According to DFT-r2SCAN, Sc4Rh3Ge (Pmmm) has a hyperbolic window width of 0.00 eV and an average interband ε₂ between 800 and 2500 nm of 42.
At the DFT-r2SCAN level, Sc2FeB6 (Pbam) shows a volume of 9 Å³ per atom.
At the r2SCAN+rVV10 level, C$_{14}$H$_{12}$Br$_{2}$S$_{3}$ (P2$_{1}$2$_{1}$2, No. 18) shows a m*$_{DOS}$ (electrons) of 7.9 m_e, an effective density of states for electrons at T = 300 K of 5.6e+20 per cm³, an energy separation to the next conduction band of 0.00 eV, a hole effective mass of 6.9 m_e, a m$_{dh}$* of 7.4 m_e and an effective valence band density of states (300 K) of 5.1e+20 per cm³.
According to DFT-r2SCAN, the 121Sb nuclear gamma resonance (NGR) spectrum of BaPd$_{2}$SnSb (P4/nmm, No. 129) has a δ(Sb) relative to InSb of -0.57 mm/s, an e²qQ for Sb of 10.66 mm/s, an electric field gradient (EFG) V$_{zz}$ at antimony nuclei of -24.3 ×10²¹ V/m² and a Sb-site field-gradient asymmetry parameter of 0.00.